Q: What does LAK on r²SCAN geometries give for an In atom (neighbours O at 2.07, 2.10, 2.14, 2.22 and 2.24 Å; nearest metal Zn at 3.17 Å; 4.54 Å from the defect) at an O vacancy (charge +1; the missing O was bonded to 2 In and 1 Ga; nearest metals Ga at 1.8 Å, In at 2.3 Å, In at 2.6 Å, Zn at 2.7 Å and Ga at 3.1 Å) in a-InGaZnO4 (low density, 4.75 g/cc) (remark: a learned potential made the glass; this form is never the stable one in HSE06)?
A: The s-projected atomic spin population (PAW sphere) is 0.002 electrons, the p-orbital spin population in the atom's PAW sphere is 0.001 electrons and the d component of the site-projected spin magnetisation (PAW sphere) is 0.000 electrons.